With r2SCAN+rVV10, we obtain for the etch step (*Si)(*SiH)SiF2 + F2(g) → (*Si)SiF3 + *SiHF (F2 breaking the Si-Si chain bond; once the site has reacted with 1 HF) on Si(110) with a single hydrogen atom chemisorbed on each first-layer silicon atom (1.25 nm² slab model) (remark: the molecule's second half may instead land elsewhere or escape) a r(Si–F) of the shorter new bond in the product of 1.59 Å and a longer new Si-F bond, product-state length of 1.61 Å.